{"compound": "non-crystalline In–Ga–Zn oxide with [In]:[Ga]:[Zn] = 4:1:1", "system": "Zn atom (bonded to 4 O; 2.79 Å from the defect) at interstitial H (charge +1; as a hydroxyl; nearest metals In at 2.7 Å, Zn at 2.7 Å, Zn at 2.8 Å, In at 2.8 Å and In at 2.9 Å)", "method": "r2SCAN", "remark": "not checked against measurements; a learned potential made the glass; without the cell's charged background, about 0.2 eV higher per unit of positive charge; with the core hole its sign may differ", "initial-state Zn 1s binding-energy shift (relative to its element's mean in the defect-free film) [eV]": 0.23, "initial-state Zn 1s binding-energy shift (relative to the same atom without the defect) [eV]": 0.17}
{"compound": "cubic SrTiO3 (Pm-3m) with Ce on 6.25% of the Ti sites (1.0×10²¹ cm⁻³)", "system": "periodic array of neutral dopants, at the undoped r2SCAN lattice, no spin-orbit coupling", "method": "HSE06 on r2SCAN geometries", "remark": "not checked against measurements; forms that distort the whole host were lower", "dopant scattering potential for electrons (rms matrix element times cell volume, between states 0.80 Å⁻¹ apart and 0.09 eV from the band edge) [eV Å³]": 120}
{"compound": "elementary step CH2CN* + * → CHCN* + H* on NiAl(100) with Al termination", "method": "rev-vdW-DF2", "remark": "not checked against measurements", "reaction energy (each species adsorbed separately) [eV]": 0.27}
{"compound": "gas-phase dissociative electron attachment e⁻ + MnCp(CO)(SMe2) → MnCp(CO)⁻ + Me2S", "method": "r2SCAN-D4//ωB97X-D3(BJ)", "remark": "not checked against measurements", "thermochemical threshold energy at 0 K [eV]": 0.21}
{"compound": "gas-phase dissociation GaMe2(dmae)⁺ → GaMe2 + dmae⁺ (rearranged)", "system": "dmae: 2-dimethylaminoethoxo", "method": "ωB97M-V//ωB97X-D3(BJ)", "remark": "not checked against measurements", "dissociation energy at 0 K [eV]": 1.42}
{"compound": "wurtzite GaN", "system": "Si-F pair (Si_Ga–F_i), charge 0, Cs symmetry, local vibrational mode: the 8th highest of 10 found about its light atoms, in a phonon gap", "method": "r2SCAN", "remark": "further local modes may be missing", "share of the mode's kinetic energy (on the defect's Si)": 0.33, "share of the mode's kinetic energy (on an N 1.83 Å from the defect's Si, the higher in share of 2 such)": 0.14, "share of the mode's kinetic energy (on an N 1.83 Å from the defect's Si, the lower in share of 2 such)": 0.13, "share of the mode's kinetic energy (on an N 1.84 Å from the defect's Si)": 0.09, "share of the mode's kinetic energy (on an N 1.85 Å from the defect's Si)": 0.07, "share of the mode's kinetic energy (on the defect's F)": 0.03}
{"compound": "the gas-phase protolysis Ti(N(CH3)2)2Cl2 + N2H4 → Ti(N(CH3)2)(NH2NH)Cl2 + HN(CH3)2", "method": "transition-state theory with Eckart tunneling on PW6B95-D3(BJ)//ωB97X-D3(BJ)", "remark": "the same calculation in ωB97M-V missed its lab check on rates", "log10 of the rate constant in cm³ molecule⁻¹ s⁻¹ (100 °C, high-pressure limit)": -19.1, "log10 of the rate constant in cm³ molecule⁻¹ s⁻¹ (200 °C, high-pressure limit)": -18.5, "log10 of the rate constant in cm³ molecule⁻¹ s⁻¹ (300 °C, high-pressure limit)": -18.0, "log10 of the rate constant in cm³ molecule⁻¹ s⁻¹ (400 °C, high-pressure limit)": -17.6}
{"compound": "bare β-Si3N4 (10-10) surface", "system": "surface N atom (bonded to 3 Si; 2.1 Å below the adsorbate-free surface's top heavy atom) beside reacted AlMe3 (split into CH3Al (on N) and 2 × CH3 (on Si)), coverage 0.76 per nm²", "method": "r2SCAN ΔSCF on r2SCAN+rVV10 geometries", "remark": "its lab check passed, but had no case like this; other products may be lower", "core-level N 1s binding energy (from the vacuum level of the adsorbate-free surface, calibrated to one measured line) [eV]": 402.76, "core-level N 1s binding-energy shift (relative to the substrate's own line) [eV]": -0.76, "initial-state part of the N 1s shift (relative to the substrate's own line) [eV]": -0.72, "final-state (screening) part of the N 1s shift (relative to the substrate's own line) [eV]": -0.04}
{"compound": "reaction Cu(hfac)(cod)* → Cu(cod)* + hfac* on Al-terminated θ-CuAl2(001) precovered with 13.7 H per nm²", "system": "1.83 nm² cell, cod: 1,5-cyclooctadiene, hfac: hexafluoroacetylacetonate", "method": "harmonic transition-state theory on RPBE//rev-vdW-DF2", "remark": "the surface itself rearranges; the layer rearranges into a higher form than its reference, and a lower one may exist; an adsorbed state may be short-lived; it may split as it lands; the barrier may be too high, as the path starts above the reactants' lowest state; the saddle has no imaginary mode on a rigid slab; may include a further rebuilding of the surface; may be too fast, as any rise to the separated fragments isn't counted", "log10 of the forward rate constant in s⁻¹ (200 °C)": 4.4, "log10 of the forward rate constant in s⁻¹ (300 °C)": 5.8, "log10 of the forward rate constant in s⁻¹ (400 °C)": 6.7}
{"compound": "diffusion of the pair of substitutional As and a vacancy on Si sites along the (114)[1-10] symmetric tilt grain boundary in C11b MoSi2", "method": "RPBE", "remark": "not checked against measurements", "segregation energy from the same defect in bulk MoSi2 (negative if bound) [eV]": -2.29}
{"compound": "dissociation of adsorbed Mo(CH2CHCH2)4 into adsorbed Mo(CH2CHCH2)3(CH2CHCH) and H on CO-precovered Mo(110) (9.1 CO per nm²)", "system": "1.75 nm² cell", "method": "optB88-vdW//rev-vdW-DF2", "remark": "the same calculation in rev-vdW-DF2 missed its lab check on clean surfaces' barriers; a lower path may have been missed", "energy of the transition state relative to the gas-phase reactant [eV]": -0.39}
{"compound": "cubic O3Sc2", "system": "Re-for-Sc substitution (Re_Sc), on the 8a site with 6 O neighbours at a mean 2.12 Å", "method": "r2SCAN", "remark": "the spin is unsure", "unpaired electrons (charge -2)": 0.0, "local moment on the Re atom (charge +3, in its PAW sphere) [μB]": 0.78, "local moment on the Re atom (charge +2, in its PAW sphere) [μB]": 1.62, "local moment on the Re atom (charge +1, in its PAW sphere) [μB]": 2.47, "local moment on the Re atom (charge 0, in its PAW sphere) [μB]": 1.75, "local moment on the Re atom (charge -1, in its PAW sphere) [μB]": 0.94}
{"compound": "a free-standing (100) film of 8 cation layers cut from anatase (I41/amd) TiO2", "system": "2×1 cell, with 3 × (O added as a peroxide) on each face per 72 Å² cell", "method": "r2SCAN+rVV10", "remark": "not checked against measurements; the k-mesh can miss a band edge", "ionisation energy (mean of both faces) [eV]": 6.71, "electron affinity (mean of both faces) [eV]": 4.81, "calculated band gap (counting any surface states) [eV]": 1.90}
{"compound": "AlAs", "space_group": "F-43m", "system": "Fe_Al substitutional defect at a 30° Shockley partial with As core, Burgers vector 1/6⟨112⟩, line along ⟨110⟩, glide plane (111), core structure: glide set, with its core atoms paired along the line, one defect per 16.1 Å of line", "method": "HSE06 on r2SCAN geometries", "remark": "the same calculation in r2SCAN missed its lab check in Si; includes the potential of a charged line, which depends on the cell", "binding energy to the dislocation (positive if they attract, charge -1) [eV]": 0.58}
{"compound": "gas-phase protolysis Ni(CH2CHCH2)Cp + H2O2 → Ni(OOH)Cp + CH3CHCH2", "method": "PBE0-D3(BJ)//ωB97X-D3(BJ)", "remark": "the same calculation in ωB97M-V missed its lab check on activation energies; part of the path wasn't followed, so the barrier may be higher", "activation enthalpy at 298 K (from separated reactants, singlet path) [kJ/mol]": 51.7}
{"compound": "m-HfO2", "system": "Sc-for-Hf substitution (Sc_Hf), charge +1, spin 1, about C1 symmetry, nucleus: O with 3 Hf at 2.05 to 2.20 Å, 4.03 Å from the atom with the most spin", "method": "HSE06", "remark": "a lower, rearranged state exists", "isotropic ¹⁷O hyperfine coupling a [MHz]": -9.63, "axial ¹⁷O hyperfine coupling b (A∥ = a + 2b) [MHz]": -8.62, "quadrupole coupling eQVzz/h of ¹⁷O [MHz]": -2.14, "field-gradient asymmetry η": 0.77, "net spin on the atom (in its Voronoi cell) [electrons]": 0.100, "net s spin on the atom (in its PAW sphere) [electrons]": 0.003}
{"compound": "CH3CH(CH3)NCHCHNC(CH3)CH3 adsorbed on the (10-11) facet of Ni2Al3 with Al as the terminating layer", "method": "RPBE//rev-vdW-DF2", "remark": "the same calculation in rev-vdW-DF2 missed its lab check", "formation energy (against CH4(g), NH3(g) and H2(g)) [eV]": 8.05}
{"compound": "SnO2 glass", "system": "reaction Sn-O + H2O → Sn-OH + H-O of one molecule with one Sn-O bond, at one 2.05 Å bond picked as typical, with the attacked Sn bonded to 6 O, and the leaving O to 3 Sn at angles of 102° and 130° to the bond", "method": "transition-state theory on r2SCAN+rVV10", "remark": "not checked against measurements; a learned potential made the glass; other bonds change too; the search is unsure in glasses with a metal; includes the molecule's move from another atom, where it may react more easily; the attacked bond doesn't fully break; no tunnelling or back reaction", "log10 of the rate constant in s⁻¹ (once the molecule is beside the bond, 400 °C)": 12.5, "log10 of the rate constant in s⁻¹ (once the molecule is beside the bond, 900 °C)": 12.8}
{"compound": "SiH2I2(ads) → SiH2I(ads) + I(ads) on Ni-terminated δ-Ni2Si(100) (axes b < a < c), Cl-precovered at 5.7 nm⁻²", "system": "1.05 nm² cell", "method": "r2SCAN+rVV10//rev-vdW-DF2", "remark": "the same calculation in rev-vdW-DF2 missed its lab check on clean surfaces' barriers", "reverse activation barrier from the separately adsorbed products [eV]": 1.65, "energy of the transition state relative to the gas-phase reactant [eV]": -1.43, "energy of the transition state less that on the clean surface, both relative to the gas [eV]": 1.08}
{"compound": "Cu-site Cl at the Al-terminated θ-CuAl2(001)–BLG coincidence interface", "system": "one solute atom per 1.08 nm², matched at 3:20 surface cells, rotated by 15°, graphene strained by 3.5% and -0.4%", "method": "r2SCAN+rVV10", "remark": "not checked against measurements; an idealized interface, with no sites tried inside the graphene; the solute relaxes over 1 Å off that site", "segregation energy from its most stable form, off the lattice sites beside an empty Cu site, in bulk CuAl2 (negative if bound) (most stable site) [eV]": -2.46}
{"compound": "OH adsorbed on amorphous Ta2O5 with 4.7 OH per nm²", "system": "coverage 0.79 per nm², intact", "method": "ωB97M-V//r2SCAN+rVV10", "remark": "not checked against measurements; one small patch, and a learned potential made the glass; the surface is metastable, as it has a lower form; at best metastable, as a reacted form is lower in r2SCAN+rVV10", "adsorption energy (negative if bound) [eV]": -0.97}
{"compound": "alpha-phase Al2O3 with a clean exposed (1-102) plane", "system": "ordered monolayer of the phosphonic acid C4H11O3P (R-PO(OH)2 → RPO3H* + H*, R = butyl, H* on a surface anion), 2.74 molecules per nm², 2 per cell", "method": "rev-vdW-DF2", "remark": "not checked against measurements; protons moved, so the layer isn't quite the equation's product", "reaction energy per molecule (from the uncoated surface and the gas, negative if favourable) [eV]": -4.29, "reaction energy per area (from the uncoated surface and the gas, negative if favourable) [eV/nm²]": -11.7}
{"compound": "RhSi", "space_group": "Pnma", "system": "O atoms randomly occupying interstitial sites, 12.0 per 100 lattice sites", "method": "PBEsol", "remark": "a cell changed shape, which a film might not allow", "root-mean-square displacement of the atoms from their lattice sites [Å]": 0.36, "largest principal strain against the perfect crystal at equal volume (in any cell, uncertain by up to 2 points) [%]": 4.0, "mean number of Si neighbors of an interstitial": 2.7, "mean number of Rh neighbors of an interstitial": 0.9}
{"compound": "4H-CSi", "system": "Ge-vacancy pair (Ge_Si–Va_Si), on the hexagonal site of Si and the hexagonal site of Si, net spin 2 μB at charge 0 and 3 μB at charge -1, in a metastable form at charge 0", "method": "HISS", "remark": "the same atoms are lower as another defect; may be a broken-symmetry spin state; the pair isn't bound at some charges; such barriers missed their lab check, and real ones can be far lower", "classical capture barrier from the configuration-coordinate curves (hole capture at charge -1) [eV]": 2.19, "Marcus capture barrier (hole capture at charge -1) [eV]": 2.16}